First-principles data

Crystal  Symmetry  Theory  Remark  Mixing enthalpy with respect to Immm Pb$_{5}$S$_{2}$Se$_{3}$ and Immm Sn$_{5}$S$_{2}$Se$_{3}$ [meV/atom]
SnPb4S2Se3  Imm2  PET-OMat-S (machine-learned potential)  doubtful: the cell and its end members may not have kept one structure  4.108